At the r2SCAN meta-GGA level, C bound to the N vacancy in Ta5N6 [P63/mcm, hexagonal] (C coordinated by 5 Ta and 1 N) (remark: the real crystal is probably full of vacancies, unlike this ideal one) shows a shortest C-Ta distance of 2.08 Å, a shortest C-N distance of 2.70 Å and a distance of C from the nearest ideal N site (a vacated one) of 0.06 Å.